## Ag6Au2Te3Se (space group R3)
PBEsol results
transverse speed of sound in a polycrystal: 1.166 km/s
elastic Debye temperature: 137.4 K